Compound	Space group	Functional	Calculated bandgap energy [eV]
tetragonal SrC$_2$	I4/mmm	HSE06@PBE	2.9